DFT results

BiOBr(001) on a BiOCl(001) substrate by r²SCAN+rVV10 → work of separation 0.370 J/m², shortest distance across 3.65 Å, interface dipole -0.0715 eV
In(001) on a Ta4N5(100) substrate, coincidence cell 3 by r²SCAN+rVV10 → work of separation 1.55 J/m², shortest distance across 2.45 Å, contact potential 0.604 eV
Pd(111) on top of CaMoO4(001) by r²SCAN+rVV10 (remark: this method failed a lab check: a work of adhesion's change between two substrates) → work of separation 0.830 J/m², work of adhesion (at most twice the metal's surface energy) 0.829 J/m², contact angle 124 degrees
WSe2(0001) on a NaYS2(10-14) substrate by r²SCAN+rVV10 → work of separation 0.317 J/m², shortest distance across 3.50 Å, interface dipole 0.0708 eV
MnAl(001) on a Ru(0001) substrate, coincidence cell 3 by r²SCAN+rVV10 → work of separation 4.35 J/m², shortest distance across 2.42 Å
P63/mmc MoSe2(0001) on P-421m AgYTe2(100) by r²SCAN+rVV10 → work of separation 0.196 J/m², shortest distance across 3.65 Å, interface dipole 0.0957 eV
P6/mmm YB2(10-10) on Fm-3m CeO2(111) by r²SCAN+rVV10 (remark: this method failed a lab check: work of separation) → work of separation 2.84 J/m²
Cu(001) on top of Ca-terminated CaTiO3(010) by r²SCAN+rVV10 (remark: this method failed a lab check: a work of adhesion's change between two substrates) → work of separation 1.01 J/m², work of adhesion (at most twice the metal's surface energy) 1.01 J/m², contact angle 120 degrees
Cu(100) on a CaHCl(001) substrate by r²SCAN+rVV10 (remark: this method failed a lab check: work of separation) → work of separation 0.385 J/m²
WC(10-10) on a cubic TaN(100) substrate by r²SCAN+rVV10 → work of separation 4.44 J/m², shortest distance across 2.00 Å, contact potential 2.57 eV
Mo(111) on a Sb2S3(100) substrate by r²SCAN+rVV10 (remark: this method failed a lab check: work of separation) → work of separation 2.87 J/m²
Pm-3m HoRh(110) on P63/mmc Ru(0001), fit 2 by r²SCAN+rVV10 → work of separation 3.89 J/m², shortest distance across 2.74 Å, contact potential -1.40 eV
SrZn2P2(0001) on a TlBiS2(0001) substrate by r²SCAN+rVV10 → work of separation 0.343 J/m², shortest distance across 2.75 Å, interface dipole 0.634 eV
PtCoO2(0001) on a Sb2Te(0001) substrate by r²SCAN+rVV10 → work of separation 3.40 J/m², shortest distance across 2.49 Å, contact potential 0.887 eV
Y2C(0001) on a cubic La(111) substrate by r²SCAN+rVV10 → work of separation 1.79 J/m², shortest distance across 3.97 Å, contact potential 0.547 eV
RuAl2(001) on a SrZn2P2(0001) substrate by r²SCAN+rVV10 → work of separation 1.64 J/m², shortest distance across 2.49 Å, interface dipole 0.402 eV
Pr(0001) on a Mo2GaC(0001) substrate by r²SCAN+rVV10 → work of separation 3.42 J/m², shortest distance across 2.91 Å, contact potential -1.25 eV
TbHg(110) on a CaMg2As2(0001) substrate by r²SCAN+rVV10 (remark: this method failed a lab check: work of separation) → work of separation 1.29 J/m²
BaTe2(101) on a ZnGa2Se4(100) substrate by r²SCAN+rVV10 → work of separation 0.612 J/m², shortest distance across 2.59 Å, interface dipole -1.22 eV
Sb(0001) on a hexagonal La(0001) substrate by r²SCAN+rVV10 → work of separation 1.43 J/m², shortest distance across 3.04 Å, contact potential 0.935 eV
Fm-3m Au(111) on Pnna SnWO4(010) by r²SCAN+rVV10 (remark: this method failed a lab check: work of separation) → work of separation 0.718 J/m²
two-layer GeP2S6 by r²SCAN+rVV10 (remark: this method failed a lab check: work of separation) → work of separation 0.264 J/m²
K3P(0001) on a WSe2(0001) substrate by r²SCAN+rVV10 → work of separation 0.362 J/m², shortest distance across 3.37 Å, interface dipole -1.84 eV
Sc4C3(110) on a SiC(110) [F-43m] substrate by r²SCAN+rVV10 → work of separation 3.31 J/m², shortest distance across 1.78 Å, interface dipole -2.24 eV